Calculated properties

compound	symmetry	case	theory	remark	result	expt.
hexagonal Y8CoIn3 intermetallic	No. 186	-	PBE	-	E_f -0.38 eV/atom	-
tetragonal silver copper scandium sulfide (AgCuSc2S4)	No. 82	-	HSE03	-	theoretical energy band gap 2.17 eV	-
trigonal ordered AlTe0.25Se0.25S0.5	No. 156	P3m1 ordered phase, 0% dissimilar pairs	r2SCAN+D3(BJ)	doubtful: it includes the strain energy of another functional's geometry	E_f -0.78 eV/atom	-
tetragonal scandium oxysulphide	No. 139	-	RPBE	-	stiffness matrix element C44 -18.01 GPa	-
In3Al3PSb5	P3m1	-	PET-MAD-S 1.6 (machine-learned potential)	-	VRH shear modulus G 24.24 GPa; Hill-averaged Young's modulus 62.56 GPa; stiffness matrix element C11 83.36 GPa; stiffness matrix element C12 32.97 GPa; stiffness matrix element C13 29.12 GPa; stiffness matrix element C33 99.56 GPa	-
orthorhombic MnCo7 intermetallic	No. 35	uniaxial [100] strain of +3%	r2SCAN	-	near-Fermi-level density of states (DOS, window half-width ≈ 0.2 eV) 1.054 states/eV per atom; spin polarization P close to the Fermi level -73.82 %; maximum spin magnetic moment on a single atom 3.367 μ_B	-
tetragonal ytterbium tin tungsten oxide (YbSnWO6)	No. 99	at 3 gigapascals	r2SCAN	-	V/N 13.2 Å^3/atom	-
orthorhombic strontium zirconium ruthenium oxide (Sr2ZrRuO6)	No. 38	at 2 gigapascals	PBEsol	-	near-Fermi-level density of states (DOS, window half-width ≈ 0.2 eV) 0.423 states/eV per atom; spin polarization P close to the Fermi level 9.31 %; maximum spin magnetic moment on a single atom 0.543 μ_B	-
CdCrSi	C2	-	LDA	-	total magnetic moment per atom 0.00 Bohr magnetons per atom	-
orthorhombic Ge3C2	No. 44	at 4 gigapascals	rev-vdW-DF2	-	maximum first-shell bond length around carbon 1.936 angstrom; relative volume change -3.549 %	-
ZrRe2O8	P-3m1	on the lattice of ZrMo2O8	PBE+D3(BJ)	doubtful	nearest-neighbor distance averaged over all atoms 1.805 angstrom; ⟨dNN⟩ (Re site, 4-fold coordination) 1.785 angstrom	-
hexagonal zirconium aluminum germanide (Zr4AlGe)	No. 187	-	PBE	-	near-Fermi-level density of states (DOS, window half-width ≈ 0.2 eV) 0.747 states/eV per atom	-
tetragonal Be12Pt intermetallic	No. 139	-	PBE	-	lattice parameter a 7.244 angstrom; lattice constant c 4.184 angstrom; calculated density 4.587 g/cc; nearest-neighbor distance averaged over all atoms 2.159 angstrom	a = 7.237, c = 4.252 Å (ThMn12 type), density = 4.521 g/cm³ (X-ray density)
monoclinic ordered Hf0.5Zr0.5N	No. 12	C2/m ordered phase, 50% dissimilar pairs	rSCAN	-	theoretical energy band gap 0.00 eV	-
orthorhombic tridymite (silicon(IV) oxide)	No. 20	+2% [010] uniaxial strain, lateral dimensions fixed	PET-OMat-S (machine-learned potential)	-	E(ε) − E(0) 1.528 meV/atom; tension-positive uniaxial stress 1.544 GPa	-
monoclinic WV3SeTe7	No. 6	-	LDA	doubtful: it includes the strain energy of another functional's geometry	E_f -0.30 eV/atom	-